Task: estimate the SevenNet-0 (machine-learned potential) result for tetragonal MgBeGeSiAs₄ (I4̄).
Answer: lowest optical phonon frequency at Γ (imaginary shown as negative) 81.96 1/cm

Q: What does PET-MAD-S 1.6 (machine-learned potential) give for hexagonal Ta₂P₃ (P6̄m2) (at the lattice parameters of Mo₂P₃)?
A: The lowest optical phonon frequency at Γ (imaginary shown as negative) is 105.1 1/cm.

Task: estimate the r2SCAN result for costibite (CoSbS).
Answer: lowest optical phonon frequency at Γ (imaginary shown as negative) 120.7 1/cm

Task: estimate the PET-OMat-S (machine-learned potential) result for tetragonal Ba₂HfS₂Se₂ (I4/mmm) (+2.4% (001) biaxial strain).
Answer: lowest optical phonon frequency at Γ (imaginary shown as negative) 32.05 1/cm

Task: estimate the r2SCAN+rVV10 result for monoclinic PdTeSe (P2₁/c).
Answer: lowest optical phonon frequency at Γ (imaginary shown as negative) 40.52 1/cm

Task: estimate the PBEsol result for tetragonal CaPdAlSi₂ (I4̄m2) (+2.4% (100) biaxial strain).
Answer: lowest optical phonon frequency at Γ (imaginary shown as negative) 84.16 1/cm

Task: estimate the PBEsol result for CrB-type ScSi (under 5 GPa).
Answer: lowest optical phonon frequency at Γ (imaginary shown as negative) 196.5 1/cm

Q: What does PET-OMat-S (machine-learned potential) give for orthorhombic MoPt₃ (Pmmn) (+0.8% (100) biaxial strain)?
A: The lowest optical phonon frequency at Γ (imaginary shown as negative) is 67.40 1/cm.

Task: estimate the SevenNet-0 (machine-learned potential) result for Sc6TaVO2 (Fm-3m).
Answer: lowest optical phonon frequency at Γ (imaginary shown as negative) -84.65 1/cm

Q: What does PBEsol give for monoclinic Y₂Se₃ (C2/m) (-3% (001) biaxial strain)?
A: The lowest optical phonon frequency at Γ (imaginary shown as negative) is 76.12 1/cm.

Q: What does r2SCAN+D3(BJ) give for InTe (C2/m)?
A: The lowest optical phonon frequency at Γ (imaginary shown as negative) is 31.25 1/cm.

Task: estimate the PBEsol result for tetragonal Zn₂SSe (P4̄m2).
Answer: lowest optical phonon frequency at Γ (imaginary shown as negative) 69.52 1/cm, isotropic average of the lattice thermal conductivity tensor at 300 K 18.37 W/mK, lattice thermal conductivity perpendicular to the c axis at 300 K 19.02 W/mK and mean κ_lat of the monoisotopic crystal at T = 300 K 19.25 W/mK

Q: What does PET-MAD-S 1.6 (machine-learned potential) give for tetragonal VPt₂ (I4/mmm)?
A: The lowest optical phonon frequency at Γ (imaginary shown as negative) is 118.4 1/cm.

Q: What does PBEsol give for orthorhombic Ag₂PS₃ (Imm2)?
A: The lowest optical phonon frequency at Γ (imaginary shown as negative) is 44.03 1/cm.

Task: estimate the SevenNet-l3i5+D3(BJ) (machine-learned potential) result for orthorhombic BaCa₃Te₄ (Cmmm).
Answer: lowest optical phonon frequency at Γ (imaginary shown as negative) 41.46 1/cm

Task: estimate the r2SCAN+D3(BJ) result for orthorhombic GeS₂ (Ibam) (at the lattice parameters of SiS₂).
Answer: lowest optical phonon frequency at Γ (imaginary shown as negative) 93.10 1/cm